At the r2SCAN+rVV10 level, an inhibitor layer of benzenethiol (bound by PhSH → C6H5* + S* + ½ H2) on bare W(110) (1.48 nm² cell) (remark: this method missed its lab check on layers' densities and losses; the first product reacted further; this form may be reached only by further steps) shows a stepwise reaction energy per added molecule for a coverage increase from 0 to 0.7 molecules/nm² of -5.91 eV, a stepwise reaction energy per added molecule for a coverage increase from 0.7 to 1.3 molecules/nm² of -6.06 eV, a stepwise reaction energy per added molecule for a coverage increase from 1.3 to 2 molecules/nm² of -4.98 eV and a stepwise reaction energy per added molecule for a coverage increase from 2 to 2.7 molecules/nm² of -2.78 eV.

At the rev-vdW-DF2 on r2SCAN+rVV10 geometries level, one HCl molecule in amorphous hydrogenated silicon carbonitride (a-SiCN:H) containing 21 at.% hydrogen (Si$_{46}$N$_{32}$C$_{26}$H$_{28}$ model) (lowest-energy interstitial site of one cell, centre 2.26 Å from the nearest pristine host atom, shortest contact with the host H···C 1.90 Å) (remark: not checked against measurements; the glass is a bond-switching model; for the intact gas, which may also react with the glass) shows a solution energy E$_{sol}$ (gas-phase reference, negative = bound) of 0.10 eV.

At the HSE06-D3(BJ)//r2SCAN+rVV10 level, the etch step (*Ge)2(*GeF)SiF + F(g) → (*Ge)2SiF2 + *GeF• (F• breaking the Si-Ge dimer bond, from the Si side; Ge in place of three of the site's Si neighbours) on Si(100)-(2×1) surface with every surface dimer terminated by one F per atom (periodic surface cell, 1.18 nm² in area) (remark: not checked against measurements) shows a reaction energy relative to the separated reactants of -4.14 eV.

According to HSE06 on r2SCAN geometries, an O atom (bonded to 1 In, 1 Ga and 1 Zn; 3.16 Å from the defect) at interstitial H (charge -1; as a hydroxyl; nearest metals In at 2.5 Å, In at 2.6 Å, In at 2.8 Å, Zn at 2.8 Å and Ga at 3.0 Å) in amorphous oxide with a metal composition of In:Ga:Zn = 1:1:2 (remark: such values missed their lab check; a learned potential made the glass; metals trap two of the electrons, and in HSE06 such forms are almost never as stable as charge +1; includes a lasting rearrangement of the glass) has a ¹⁷O quadrupole coupling C_Q (eQV_zz/h) of 5.09 MHz.

At the HSE06-D3//r2SCAN+rVV10 level, thiophene adsorbed on fluorinated α-Al2O3(0001), with 15.3 bridging F per nm² (molecular adsorption, coverage 0.73 nm⁻²) (remark: not checked against measurements) shows an adsorption energy, negative when adsorption is favourable of -0.43 eV.

According to HSE06 on r2SCAN geometries, a Zn atom (neighbours O at 1.95, 1.95, 1.97 and 2.00 Å; nearest metal Zn at 2.77 Å; 2.76 Å from the defect) at interstitial H (charge 0; as H on metal; nearest metals Zn at 1.7 Å, Zn at 1.7 Å, Zn at 2.6 Å, Zn at 2.8 Å and Zn at 2.9 Å) in amorphous ternary oxide containing indium and zinc in a mole ratio of 1 to 5 (remark: a learned potential made the glass; the isotropic part lacks core polarization; this form is never the stable one in HSE06) has a contact hyperfine coupling to the Zn-67 nucleus of -5.5 MHz, a ⁶⁷Zn hyperfine coupling A$_{xx}$ (smallest-magnitude principal value) of -5.3 MHz, a ⁶⁷Zn HFC tensor principal value of intermediate magnitude of -5.5 MHz and a largest-magnitude ⁶⁷Zn A-tensor principal component of -5.8 MHz.

At the HSE06 on r2SCAN geometries level, a Ga atom (bonded to 4 O at 1.80 to 1.92 Å) in a-InGaZnO$_{4}$ (cooling rate 3 K/ps) (no defects, quench #7) (remark: such values missed their lab check; a learned potential made the glass) shows a quadrupole interaction constant C_Q of the ⁷¹Ga nucleus of 21.2 MHz.

According to ωB97X-D3(BJ), the transition state of the gas-phase reaction RuCp2 + Si(NH2)4 → Ru(NH2)Cp + Si(NH2)3(cyclo[CHCHCHCHCH]) (singlet path, step 2 of 2; second reactant: a molecular model of an amino group; surface modeled: silicon nitride) (remark: another of the model's groups binds in the highest saddle, which may lie too low) has a Ru-C bond length (bond that breaks during the reaction) of 2.49 Å, a Mayer bond index of the Ru-C bond that the reaction cleaves of 0.19, a Si-N bond length (bond that breaks during the reaction) of 2.81 Å, a Mayer bond index of the Si-N bond that the reaction cleaves of 0.11, a r(Ru–N) for the bond made in the reaction of 2.10 Å and a bond order (Mayer) of the Ru–N bond formed on going from reactants to products of 0.67.